DFT results

At the SevenNet-0+D3(BJ) (machine-learned potential) level, BiInSb2Te6 in No. 6 shows a frequency of the lowest Γ-point optical mode (negative values denote imaginary frequencies) of 33.88 cm⁻¹.

At the PBEsol level, Sc6GeTe5 in C2/m shows a frequency of the lowest Γ-point optical mode (negative values denote imaginary frequencies) of 55.88 cm⁻¹.

At the PET-MAD-S 1.6 (machine-learned potential) level, Rh2Pd7 in P-31m shows a frequency of the lowest Γ-point optical mode (negative values denote imaginary frequencies) of 83.36 cm⁻¹.

According to LDA, Ag2TlAsS4 in I222 has a frequency of the lowest Γ-point optical mode (negative values denote imaginary frequencies) of -25.10 cm⁻¹.

At the MACE-MPA-0 (machine-learned potential) level, Mg4YPt5 in No. 123 shows a frequency of the lowest Γ-point optical mode (negative values denote imaginary frequencies) of 46.63 cm⁻¹.

According to vdW-DF-C09, HfTiMoNi in No. 99 has a frequency of the lowest Γ-point optical mode (negative values denote imaginary frequencies) of 95.11 cm⁻¹.

According to PBEsol, Ta3MoN4 in P2/m has a frequency of the lowest Γ-point optical mode (negative values denote imaginary frequencies) of 121.0 cm⁻¹.

At the PET-MAD-S 1.6 (machine-learned potential) level, Nb2Rh5Pt5 in No. 12 shows a frequency of the lowest Γ-point optical mode (negative values denote imaginary frequencies) of 87.42 cm⁻¹.

According to MACE-MPA-0 (machine-learned potential), Ca2MgRh3 in No. 194 has a frequency of the lowest Γ-point optical mode (negative values denote imaginary frequencies) of 60.89 cm⁻¹.

According to PBEsol, V5Cu in No. 65 has a frequency of the lowest Γ-point optical mode (negative values denote imaginary frequencies) of 141.2 cm⁻¹.

At the PBEsol level, Zr3Ir2RhAl3 in P-62m shows a frequency of the lowest Γ-point optical mode (negative values denote imaginary frequencies) of 108.5 cm⁻¹.

At the PBEsol level, Rb2TeCl2Br4 in I4/m shows a frequency of the lowest Γ-point optical mode (negative values denote imaginary frequencies) of -26.36 cm⁻¹.

According to PBEsol, Pd2Ni3 in No. 166 has a frequency of the lowest Γ-point optical mode (negative values denote imaginary frequencies) of 69.38 cm⁻¹.

At the PBEsol level, HfTi4C2N3 in No. 12 shows a frequency of the lowest Γ-point optical mode (negative values denote imaginary frequencies) of 186.8 cm⁻¹.

At the rVV10 level, PtTeSe4 in No. 2 shows a frequency of the lowest Γ-point optical mode (negative values denote imaginary frequencies) of 67.00 cm⁻¹.

According to PET-OMAD-S (machine-learned potential), In5P3Sb2 in C2 has a frequency of the lowest Γ-point optical mode (negative values denote imaginary frequencies) of 53.02 cm⁻¹.